rhombohedral gallium telluride (Ga7Te10) [#155], +2.4% [1-100] uniaxial strain by r2SCAN → strain energy per atom 1.726 meV per atom, applied uniaxial stress (σ > 0 for tension) 0.861 GPa
GeSi4 [R-3m], -1.5% uniaxial strain along [1-100] by Tersoff (force field) → strain energy per atom 2.013 meV per atom, applied uniaxial stress (σ > 0 for tension) -2.099 GPa
trigonal ordered Ge0.5Si0.5O2 [#150], (0001) biaxial strain, ε = +1% by PET-OMat-S (machine-learned potential) → strain energy per atom 0.701 meV per atom, average in-plane stress (tensile positive) 0.659 GPa
beta-PtO2 [#58], (001) biaxial strain, ε = +1.2% by r2SCAN → strain energy per atom 3.464 meV per atom, average in-plane stress (tensile positive) 4.558 GPa
trigonal C2 Si1 Ti1 [#156], -0.8% [1-100] uniaxial strain by MACE-MPA-0 (machine-learned potential) → strain energy per atom 0.529 meV per atom, applied uniaxial stress (σ > 0 for tension) -1.756 GPa
tetragonal Lu1 Nb1 O8 Si2 [#119], (001) biaxial strain, ε = -1.5% by PBEsol → strain energy per atom 6.640 meV per atom, average in-plane stress (tensile positive) -6.388 GPa
WSeTe, sheet, +6% uniaxial strain along a shortest lattice vector by PET-OMat-S (machine-learned potential) → strain energy per atom 25.84 meV per atom, uniaxial stress (tension positive) 3.609 N/m
rhombohedral sodium lithium tantalum oxide (NaLiTa2O6) [#146], +0.75% [0001] uniaxial strain by PBE → strain energy per atom 0.333 meV per atom, applied uniaxial stress (σ > 0 for tension) 1.402 GPa
trigonal copper gallium aluminum oxide (Cu2GaAlO4) [#164], (10-10) biaxial strain, ε = +3.6% by MACE-MPA-0 (machine-learned potential) → strain energy per atom 28.70 meV per atom, average in-plane stress (tensile positive) 11.01 GPa
MnWO4 [P2/c], +4.5% biaxial strain in the (100) plane, other dimensions held by SevenNet-0 (machine-learned potential) → strain energy per atom 38.38 meV per atom, average in-plane stress (tensile positive) 9.916 GPa
monoclinic intermetallic MnFeNi2 [#12], +2% [100] uniaxial strain, lateral dimensions fixed by MACE-MPA-0 (machine-learned potential) (remark: not the ground state) → strain energy per atom 4.815 meV per atom, applied uniaxial stress (σ > 0 for tension) 6.556 GPa
trigonal ordered Sn0.25Si0.75 [#156], -0.8% [11-20] uniaxial strain by PBE0 (remark: doubtful: it includes the strain energy of another functional's geometry) → strain energy per atom 2.220 meV per atom